Simulation summary

Ir12CoRu2 [I4/m, No. 87] by PBEsol => calculated band gap 0.00 eV
Cs2TcBr4I2(100) [I4/mmm, No. 139], film thickness 15.5 Å by r2SCAN => average nearest-neighbor distance ⟨dNN⟩ 2.843 Å, slab thickness between the outermost nuclei 15.31 Å, minimum interatomic distance 2.506 Å